We ran r²SCAN on Hf5W4 (I4/mmm) and found that its lattice constant a is 10.18 Å, its length of lattice vector c is 3.297 Å, its density is 15.82 g/cm³, its ⟨d_NN⟩ is 2.778 Å and its mean bond length at the Hf site for 14-fold coordination is 3.130 Å.
When a slab model of the (100) surface of ZrIn3 (thickness ~11 Å, Al replacing the outermost In atoms) is calculated with HSE06, the electronic DOS in a window of about ±0.2 eV centered on the Fermi energy is 0.485 states/eV per atom.
We ran r2SCAN+SOC on an AuSn2(001) slab (C2/c) (film thickness 6.4 Å) and found that its work function is 4.4 eV.
We ran r2SCAN+SOC on In2Se (P63/mmc) (remark: doubtful) and found that its electronic DOS in a window of about ±0.4 eV centered on the Fermi energy is 0.256 states/eV per atom.